Task: estimate the DFT (PBEsol) result for NbSi4Ti (No. 22) (under biaxial strain of -1.5% in the (001) plane).
Answer: D(E) averaged from about 0.2 eV below to about 0.2 eV above E_F 0.264 states/eV per atom, E_strain 8.031 meV atom⁻¹ and mean in-plane stress (negative in compression) -6.034 GPa

Task: estimate the DFT (PBE) result for Ni2Si3Sm (No. 191).
Answer: D(E) averaged from about 0.2 eV below to about 0.2 eV above E_F 1.591 states/eV per atom, spin polarization near the Fermi level 78.10 % and maximum site-projected spin moment 5.475 μB

Task: estimate the DFT (PBE) result for ZrHf2NbN4 (Cmmm) (+2.4% uniaxial strain along [010], other dimensions held).
Answer: D(E) averaged from about 0.2 eV below to about 0.2 eV above E_F 0.373 states/eV per atom, E_strain 10.94 meV atom⁻¹ and σ (uniaxial, tension positive) 12.19 GPa

Task: estimate the BLYP result for Cs2HfZrBr6 (P-3m1).
Answer: D(E) averaged from about 0.2 eV below to about 0.2 eV above E_F 0.558 states/eV per atom

Task: estimate the WC result for InNi2Sb (No. 31) (+0.75% uniaxial strain parallel to [010]).
Answer: D(E) averaged from about 0.2 eV below to about 0.2 eV above E_F 0.397 states/eV per atom

Q: What does DFT (LDA) give for HfReS3Se (No. 156) (lattice parameters set to MoReS3Se values)?
A: The D(E) averaged from about 0.2 eV below to about 0.2 eV above E_F is 0.843 states/eV per atom.

Task: estimate the DFT (PBEsol) result for CdPbS2 (No. 123).
Answer: D(E) averaged from about 0.2 eV below to about 0.2 eV above E_F 0.139 states/eV per atom, modulus of rigidity (Hill average) 31.16 GPa, Young's modulus (Voigt–Reuss–Hill average) 81.02 GPa, elastic constant C11 106.6 GPa, elastic constant C12 65.56 GPa and elastic constant C13 30.12 GPa

Task: estimate the DFT (LDA) result for hexagonal NiSe (P63/mmc) (at 3 GPa).
Answer: D(E) averaged from about 0.2 eV below to about 0.2 eV above E_F 0.597 states/eV per atom and mean Fermi velocity ⟨v_F⟩ 4.514 10⁵ m/s

Task: estimate the DFT (LDA) result for BiO4Sb (No. 115) (external pressure of 15 GPa).
Answer: D(E) averaged from about 0.2 eV below to about 0.2 eV above E_F 0.146 states/eV per atom

Task: estimate the DFT (PBEsol) result for Ba2FeNbO6 (No. 123).
Answer: D(E) averaged from about 0.2 eV below to about 0.2 eV above E_F 0.254 states/eV per atom, spin polarization near the Fermi level -44.29 % and maximum site-projected spin moment 3.335 μB

Q: What does DFT (r2SCAN) give for CrVO3 (R3c) (+1.5% shear strain between [1-100] and [11-20])?
A: The D(E) averaged from about 0.2 eV below to about 0.2 eV above E_F is 0.276 states/eV per atom, the spin polarization near the Fermi level is -100 % and the maximum site-projected spin moment is 2.281 μB.

In the lab, unstrained AuCd (bcc, Pm-3m) shows a C12 of 82.9 GPa (single crystal, ordered). In the lab, unstrained AuCd (bcc, ordered, Pm-3m) shows a C11 of 90.3 GPa (single crystal).
Task: estimate the DFT (r2SCAN) result for AuCd (No. 221) (lattice parameters set to AuZn values).
Answer: D(E) averaged from about 0.2 eV below to about 0.2 eV above E_F 0.208 states/eV per atom, mean Fermi velocity ⟨v_F⟩ 16.40 10⁵ m/s, modulus of rigidity (Hill average) 35.29 GPa, Young's modulus (Voigt–Reuss–Hill average) 101.5 GPa, elastic constant C11 274.5 GPa and elastic constant C12 274.1 GPa

Task: estimate the optB88-vdW result for RhTi2 (No. 140).
Answer: D(E) averaged from about 0.2 eV below to about 0.2 eV above E_F 1.765 states/eV per atom

Q: What does DFT (LDA) give for ordered Sn0.5Ge0.5Se2 (No. 10) (under biaxial strain of -3% in the (100) plane) (remark: doubtful)?
A: The D(E) averaged from about 0.2 eV below to about 0.2 eV above E_F is 0.216 states/eV per atom and the E_strain is 15.47 meV atom⁻¹.

Q: What does DFT (PBEsol) give for ordered Ge0.75Sn0.25 (No. 12)?
A: The D(E) averaged from about 0.2 eV below to about 0.2 eV above E_F is 0.099 states/eV per atom.

Task: estimate the revTPSS result for CuIr (No. 221).
Answer: D(E) averaged from about 0.2 eV below to about 0.2 eV above E_F 1.778 states/eV per atom and mean Fermi velocity ⟨v_F⟩ 3.094 10⁵ m/s